Calculated properties

Within PBEsol, the (10-10) surface of UCoSn (space group P-62m) (12.0 Å film) (remark: doubtful: differences from other cells or methods may come from unequal k-meshes, smearings or other settings) is found to have a largest spin moment on one atom of 2.005 μB.

Within MACE-MPA-0 (machine-learned potential), substitutional iridium on the niobium site (IrNb) in monoclinic Sr₂NbN₃ (space group C2/c, monoclinic) (1 in 4) is found to have a substitution energy of 5.1 eV.

Within PBEsol, a neutral cadmium vacancy defect (VCd) (site 2 of 2) in triclinic Cd₂HgZnS₄ (space group P1, triclinic) (32-atom cell, from the pure elements) is found to have a formation energy of 3.7 eV.

Within HSE06, a (001) slab of tetragonal BaPd₄Ge₄ (space group I4/m, tetragonal) (4.8 Å film) (remark: doubtful) is found to have a calculated band gap of 0.4 eV.

trigonal PdNi₂ (space group P3̄m1, trigonal) was studied in PET-OMat-S (machine-learned potential), where its formation energy equals 0.1 eV/atom.

tetragonal Pt₃NiAl₄ (space group P4/mmm, tetragonal) was studied in r2SCAN, where its density of states within about 0.4 eV of the Fermi level equals 0.375 states/eV per atom.

Within HISS, a (101̄0) slab of hexagonal WCr₂ (space group P6₃/mmc, hexagonal) (8.2 Å film) is found to have a calculated band gap of 0.0 eV.

A (001) slab of sanguite (potassium trichlorocuprate(II)) (8.6 Å film) was studied in PBEsol+DMFT (remark: not the ground state), where its calculated band gap equals 0.4 eV.